Computed values

| crystal | space group | case | theory | remark | result |
|---|---|---|---|---|---|
| cubic MgZrIrIn(110) | No. 216 | slab thickness = 6.9 Å | HSE06 | doubtful: the k-mesh, or the interpolation on it, may be too coarse | work function 3.86 eV |
| tetragonal PtCoNi2Si2 | No. 99 | - | r²SCAN | - | elastic constant C33 396.5 GPa; elastic constant C44 74.54 GPa; Poisson's ratio (Hill average) 0.352; longitudinal speed of sound in a polycrystal 5.702 km/s; transverse speed of sound in a polycrystal 2.727 km/s; elastic Debye temperature 400.2 K |
| Sn2PtSe2S4 | Cm | - | HSE06+D3 | - | volume 23.1 Å³ per atom |
| ZrZnGa2 | P4/mmm | - | PET-OMat-S (machine-learned potential) | - | bulk modulus 98 GPa |